Computed values

Calculations on the reaction Ru(dmpd)2* → Ru(dmpd)* + dmpd* on Ru(0001) (dmpd: 2,4-dimethylpentadienyl) with harmonic transition-state theory on RPBE//rev-vdW-DF2 (remark: the path may rise further; only an estimate, as no saddle converged) yield a base-10 logarithm of the per-site reverse rate constant in s⁻¹ at 300 °C and unit coverages of -9.0 and a log10 of the reaction probability per gas-surface collision at 300 °C of -15.7.
Calculations on the reaction of adsorbed Al(CH3)3 with adsorbed MoO2I2 to form adsorbed Al(CH3)3I and MoO2I on Mo(111) with harmonic transition-state theory on rev-vdW-DF2 (remark: this method missed its lab check on barriers; a pose with a barely broken bond is lower; the barrier may be far too high, as the path may not begin at the reactant's lowest pose; only an estimate, as no saddle converged; further bonds break past the saddle) yield a base-10 logarithm of the per-site reverse rate constant in s⁻¹ at 300 °C and unit coverages of 1.2.